Calculated properties

At the HSE06, on the structure from r²SCAN, of the electrons alone, at long wavelengths level, monoclinic ScMoO4 (space group P2/c) shows a refractive index of 2.318 and a birefringence of 0.123.